With r2SCAN, we obtain for Sc substituting for Ta in TaC (tantalum carbide) (Fm-3m, cubic) (chemical-potential range limited by precipitation of the pure elements or by vacancies forming spontaneously, without other compounds as competing phases) (remark: not checked against measurements) a Sc impurity formation energy in the Ta-rich limit, referenced to bulk Sc of -2.10 eV and a Sc impurity formation energy in the C-rich limit, referenced to bulk Sc of -2.73 eV.
Calculations on monolayer HfOI2 in the NbOI2 structure (energy-minimized from a polar starting model) with PBEsol with spin-orbit coupling (remark: not checked against measurements; it has no polar well) yield a calculated band gap of 1.07 eV.
Calculations on Mo(CO)4* dissociating to Mo(CO)3* + CO* on Mo/Si-terminated tetragonal MoSi2 (110) with harmonic transition-state theory on r2SCAN+rVV10//rev-vdW-DF2 (remark: the same calculation in rev-vdW-DF2 missed its lab check on barriers; a ligand is bound by another atom than usual) yield a log10 k_f(200 °C) in s⁻¹ of 11.2, a log10 k_f(300 °C) in s⁻¹ of 11.7 and a log10 k_f(400 °C) in s⁻¹ of 12.0.
Calculations on subsurface interstitial O under the Al-terminated NiAl(100) surface (the most weakly bound atom of an adsorbed layer of 10.6 O atoms/nm² (7 per cell), with the others left on the surface, most stable site 2.15 to 4.3 Å deep) with rev-vdW-DF2 (remark: the layer reconstructs the surface, and other reconstructions may be lower; a whole plane shifted sideways, so it may depend on the slab's size; metastable, as a structure with another adatom moved lies lower) yield a largest atomic displacement in the host lattice caused by all the cell's oxygen atoms together of 2.03 Å and a total host strain energy E_strain from all O atoms in the cell of 4.28 eV.
Calculations on S on As's site next to a vacancy of Ga in zinc-blende GaAs (F-43m) (in its lowest form at each charge) with DD-r2SCAN yield a trace of the relaxation volume tensor for q = -2, E_F at the VBM of -16.2 Å3, a defect relaxation volume in charge state -2 at E_F = E_CBM of -52.7 Å3, a biaxial strain coefficient of the formation energy ((001) plane, tensile strain positive) in charge state -2, Fermi energy at the valence-band maximum of 87 meV/%, a dE_f/dε for uniaxial stress ∥ [110] (ε > 0 in tension, q = -2, E_F = E_VBM, min. over orientations) of 36 meV/% and a max ∂E_form/∂ε for [110] uniaxial stress, tension positive, maximum taken over orientations, charge state q = -2, ε_F = VBM of 50 meV/%.
Calculations on the dissociation of adsorbed CHOH into adsorbed HCO and H on the Al/Ru-terminated RuAl(110) surface with r2SCAN+rVV10//rev-vdW-DF2 (remark: the same calculation in rev-vdW-DF2 missed its lab check; the slab's lower magnetic state isn't used; further bonds break past the saddle) yield an activation energy (E_a) relative to the adsorbed reactant state of 0.83 eV.
With HSE06, we obtain for Si on Al's site near the interface of amorphous Al2O3 on amorphous InGaZnO4 (0.5 Å into the amorphous Al2O3 from interface 2, at a site bonded to 4 O, Fermi level at the VBM of amorphous InGaZnO4, against Si and fcc Al) (remark: one site in one model; a hybrid's energy for a metal is a doubtful reference; not checked against measurements) a formation energy for a defect charge of +1 of -2.22 eV.
Calculations on aqueous [Cu(C2H3O2)3(H2O)2]⁻ (square pyramidal, doublet, ligand bound by 3 carboxyl O; ligand, in any protonation state: acetate) with B3LYP-D4/C-PCM with no outer waters yield a shortest Cu–O(carboxyl) bond length of 1.987 Å, a longest bonded Cu–O(carboxy) distance of 1.996 Å, a shortest bond distance between copper and an aqua ligand of 2.006 Å and a longest Cu–water bond distance of 2.330 Å.
With HSE06, we obtain for a N-on-O antisite paired with B substituting for Si in sinoite (disilicon dinitride oxide) (charge -1, spin 1/2, about C1 symmetry, nucleus: N with 1 B at 1.60 Å and 2 Si at 1.71 Å, 2.52 Å from the atom with the most spin) a p-projected spin magnetization within the atom's PAW sphere of 0.026 electrons.
With ωB97X-D3(BJ), we obtain for the gas-phase protolysis Ru(acac)3 + HI → Ru(acac)2I + Hacac (Hacac: acetylacetone (enol), acac: acetylacetonate) a Ru–O bond distance (reacting bond, first reactant) of 2.00 Å, a MBO(Ru–O) for the reacting bond in the first reactant of 1.09, a Hirshfeld atomic charge on ruthenium in reactant 1 of 0.57 e, a separation between the H and I atoms of the second reactant's reacting bond of 1.61 Å and a H-I Mayer BO (reacting bond, reactant 2) of 0.99.
With HSE06 + transition-state theory with a kT/h prefactor, we obtain for a regular O atom near the interface of amorphous SiO2 on β-Ga2O3(-201) (1.0 Å into the β-Ga2O3 from interface 1, total charge +1, reaction: O-H → H on another O, sought towards the channel's middle) (remark: one path at one site in one model; not checked against measurements) a decadic logarithm of the forward rate constant in 1/s, corrected for zero-point energy, at 125 °C of -10.9, a decadic logarithm of the forward rate constant in 1/s, corrected for zero-point energy, at 400 °C of -1.0, a log10 of the ZPE-corrected reverse rate constant in s⁻¹ at 125 °C of -10.3 and a log10 of the ZPE-corrected reverse rate constant in s⁻¹ at 400 °C of -0.6.
With r2SCAN, we obtain for the 48 In atoms in amorphous In-Ga-Zn-O (In:Ga:Zn = 4:1:1) (quenched sample no. 5, free of defects) (remark: not checked against measurements; a learned potential made the glass) an initial-state In 1s core-level shift (CLS) from the mean binding energy of all In sites, averaged over the 20 with 5 O nearest neighbours of 0.08 eV and an initial-state In 1s core-level shift (CLS) from the mean binding energy of all In sites, averaged over the 28 with 6 O nearest neighbours of -0.06 eV.
With ωB97M-V//r2SCAN+rVV10, we obtain for the ligand transfer O* + POCl3 → O-POCl2* + Cl*, which hands Cl to a top Mg atom (originally bonded to 5 O) on clean (100) surface of MgO (periodic surface cell, 1.41 nm² in area) (remark: not checked against measurements; a surface atom is also pulled from its site) a ΔE_ads before reaction (negative if bound) of -1.31 eV.
Calculations on the exchange reaction RhCl(CO)2(g) + BBr3(g) → RhBr(CO)2(g) + BBr2Cl(g) with PW6B95-D3(BJ)//ωB97X-D3(BJ) (remark: not checked against measurements) yield a ΔH_r(T = 298 K) of -29.9 kJ mol⁻¹.
Calculations on a shorted capacitor of polar (Pca21) Hf0.5Zr0.5O2 (111) between Rh(111) electrodes (10 cation planes thick, ordered alloy, fcc Rh strained to fit the film, abrupt single-domain model, polarization counted from cubic fluorite) with PBEsol on r2SCAN+rVV10 geometries (remark: the same calculation in r2SCAN+rVV10 missed its lab check; includes any change in the interface's bonding) yield a ΔΦ_B for electrons (P away from electrode − P toward electrode) of -0.09 eV.
Calculations on the gas-phase protolysis Pt(MeCp)(CH3)(OH)2 + H2O → Pt(MeCp)(OH)3 + CH4 with ωB97M-V//ωB97X-D3(BJ) (remark: this method missed its lab check on activation energies) yield a ΔH‡ (298 K, singlet path, vs. separated reactants) of 201.0 kJ mol⁻¹.
With PBEsol on r2SCAN geometries, we obtain for La diffusing by the vacancy mechanism in Al3Ni2 (P-3m1, trigonal) (replacing aluminum, with an aluminum-site vacancy as its partner) (remark: not checked against measurements; the host rearranges differently round the pair and the lone vacancy) a vacancy–solute binding energy, positive for attraction of 3.02 eV.
Calculations on Ti on Al's site next to interstitial H in wurtzite AlN (P63mc) (charge -2, spin 1, about Cs symmetry, nucleus: Ti with 1 H at 1.76 Å and 4 N at 2.11 to 2.19 Å, part of the defect and with the most spin) with PBEsol on HSE06 geometries yield a Voronoi spin population of the atom of 1.327 electrons.
With r2SCAN+rVV10//rev-vdW-DF2, we obtain for SiH3 adsorbed on Ni/Si-terminated NiSi(111) precovered with 1.9 dmap per nm² (1.54 nm² cell, dmap: 1-dimethylamino-2-propoxide) (remark: the same calculation in rev-vdW-DF2 missed its lab check on clean surfaces; the layer has a lower arrangement that the search missed) a formation energy w.r.t. SiH4(g) + H2(g) of -1.03 eV.
Calculations on Al(C2H5)Cp adsorbed on Al-terminated D023-ZrAl3(110) with rev-vdW-DF2 (remark: this method missed its lab check; some starts fell apart, so it may be short-lived) yield an E_form (ref. Al(s), CH4(g), H2(g)) of 6.00 eV.
With B2GP-PLYP-D3(BJ)//ωB97X-D3(BJ), we obtain for the gas-phase dissociative electron attachment e⁻ + As(OH)(OiPr)2 → As(OiPr)2 + OH⁻ (remark: not checked against measurements) a thermochemical onset at 0 K of 2.12 eV.
With rev-vdW-DF2, we obtain for the reaction Ti(CH3)* → Ti* + CH3* on Si/Ti-terminated C54-TiSi2(131) (axes a < b < c) (remark: this method puts whole depositions too far uphill) a reaction energy for separately adsorbed reactants and products of 0.42 eV.
With ωB97M-V/SMD//B3LYP-D4 with no outer waters, we obtain for [Hf(C5H9NO2)(OH)4(H2O)] in water (octahedral, singlet, ligand bound by 1 carboxyl O, protonated at amine N; ligand, in any protonation state: L-prolinate) a q_IAO(Hf) of 1.67 e, an intrinsic atomic orbital charge on the L-prolinate ligand of 0.32 e, an average IAO charge per hydroxide ligand of -0.52 e, an IAO charge on the water ligand of 0.08 e and an intrinsic atomic orbital (IAO) charge of the most positive hydrogen of 0.422 e.
With PBEsol on HSE06 geometries, we obtain for La substituting for Al paired with C substituting for Al in alpha-alumina (R-3c, rhombohedral) (charge +2, spin 1/2, about C1 symmetry, nucleus: Al with 6 O at 1.84 to 1.97 Å, 3.75 Å from the atom with the most spin) (remark: the sign means little, as η is near 1) a ²⁷Al quadrupolar coupling constant of -2.02 MHz.